r²SCAN + spin-orbit coupling run on Ba₃Y₂WO₉ (P-3m1, no. 164), holes finished: S (900 K, doping 1e+18 cm⁻³) = 846 μV K⁻¹, S (900 K, doping 1e+19 cm⁻³) = 647 μV K⁻¹, S (900 K, doping 1e+20 cm⁻³) = 450 μV K⁻¹, S (900 K, doping 1e+21 cm⁻³) = 256 μV K⁻¹
r²SCAN + spin-orbit coupling run on Sr2HfS4 (Pbam) finished: 900 K intrinsic carrier concentration = 1.3e+15 cm⁻³